First-principles data

We ran transition-state theory on r²SCAN+rVV10 on the reaction Ru(EtCp)2 → Ru(EtCp)* + EtCp* (Ru(EtCp)2 = bis(ethylcyclopentadienyl)ruthenium) at a full inhibitor layer of bis(dimethylamino)dimethylsilane (bound by SiMe2(NMe2)2 → SiC6H17N2* + ½ H2; 2.0 per nm²) on bare Mo(110) (1.54 nm² cell, gas at 10 Pa) (remark: not checked against measurements; from a constrained structure, not a true saddle; the inhibitors move aside, over an unknown barrier; the product can fall back, so it assumes a further step that takes 1 s; with estimated vibrations) and found that its log₁₀ of the net reaction rate per surface site (s⁻¹) at 150 °C, side reactions ignored is -8.3, its log₁₀ of the net reaction rate per surface site (s⁻¹) at 250 °C, side reactions ignored is -9.4 and its log₁₀ of the net reaction rate per surface site (s⁻¹) at 350 °C, side reactions ignored is -10.2.